According to HSE06, Bi3O4Cl (space group P4/mmm) has a cell parameter a of 3.912 Å, a c of 9.130 Å, a mass per unit volume of 8.633 g cm⁻³, an average nearest-neighbour interatomic distance of 2.409 Å and a mean Cl–neighbor distance (20 nearest neighbors) of 3.606 Å.

At the PET-OMat-S (machine-learned potential) level, SrNiGeN (space group P4/nmm) shows a frequency of the lowest Γ-point optical mode (negative values denote imaginary frequencies) of 91.35 cm^-1.

At the r2SCAN+D3(BJ) level, InAlS3 (space group C2/m) shows a cell parameter a of 12.75 Å, a lattice parameter b of 3.685 Å and a c of 9.877 Å.

At the HSE06 level, a neutral S-on-Br antisite in ScBi2S4Br (space group C2/m) (48-atom cell) (remark: doubtful: two programs disagree under PBEsol) shows a maximum local spin moment of 0.865 μ_B.

At the r2SCAN level, Mg3Zn3Se4Te2 (space group P3m1) shows a cell parameter a of 4.220 Å and a c of 20.67 Å.

According to HSE06, the (001) surface of Mn2Co (space group I41/amd) (5.2 Å film) (remark: not the ground state) has an average DOS within approximately ±0.2 eV of the Fermi level of 0.249 states/eV per atom, a spin polarisation of the electronic states near the Fermi level of -31.39 % and a maximum local spin moment of 4.000 μ_B.

According to r2SCAN, a (001) slab of V3W3Mo (space group P-1) (12.1 Å thick) has an average nearest-neighbour interatomic distance of 2.574 Å, a geometric slab thickness excluding atomic radii of 11.30 Å and a shortest interatomic distance of 2.453 Å.

According to LDA, a neutral As vacancy (next to 4 Al) in ordered In0.25Al0.75P0.5As0.5 (space group P3m1) (32 atoms/cell) (remark: doubtful: the moment doesn't fit the electron count, so bands are partly filled on this k-mesh) has a total spin magnetic moment of the cell of 0.556 μ_B and a maximum local spin moment of 0.030 μ_B.

According to PET-OMat-S (machine-learned potential), BaSrUNiO6 (space group F-43m) has an average volume per atom of 14.6 Å³/atom.

At the MACE-MPA-0 (machine-learned potential) level, ordered Ga6Te0.5Se2.5S2 (space group P2/m) shows a Voigt–Reuss–Hill shear modulus of 15.39 GPa, a Hill-averaged Young's modulus of 41.08 GPa, a max. Γ phonon freq. (computed cell) of 184.1 cm^-1, a ΔE_mix vs. R-3m Ga6Se3S2 and R-3m Ga6Te3S2 of 1.369 meV/atom, a νH of 0.335 and a longitudinal wave speed cL in a polycrystal of 3.449 km s⁻¹.

At the r2SCAN+SOC level, a neutral Cu vacancy in BaCuAs (space group P6_3/mmc) (24 atoms/cell) shows an average DOS within approximately ±0.4 eV of the Fermi level of 0.209 states/eV per atom.

According to MACE-MPA-0 (machine-learned potential), ordered Sc0.25In0.5Al0.25N (space group R3m) has a C44 of 93.47 GPa, a νH of 0.270, a longitudinal wave speed cL in a polycrystal of 7.118 km s⁻¹, a transverse sound velocity vt of the polycrystalline aggregate of 3.995 km s⁻¹ and a Debye temperature from elastic constants of 586.4 K.

At the SOGGA level, neutral antisite Sn on the Zn sublattice in a sheet of SnZnSeTe (36 atoms/cell) shows a calculated maximum bandgap in the neighbourhood of the Fermi energy of 0.642 eV and a calculated energy separation between the highest filled and lowest empty states of 0.642 eV.

According to rVV10, a sheet of Zr2WTiTe8 (space group C2/m) (1 layer) has an average DOS within approximately ±0.2 eV of the Fermi level of 0.675 states/eV per atom.

According to HSE06, a (001) slab of NiSiO3 (space group C2/c) (9.7 Å thick) has an average nearest-neighbour interatomic distance of 1.677 Å, a geometric slab thickness excluding atomic radii of 8.351 Å and a shortest interatomic distance of 1.550 Å.

According to BLYP, a (110) slab of MnFe2Ni3 (space group Amm2) (4.9 Å thick) has an average DOS within approximately ±0.2 eV of the Fermi level of 1.124 states/eV per atom, a spin polarisation of the electronic states near the Fermi level of -55.34 % and a maximum local spin moment of 3.740 μ_B.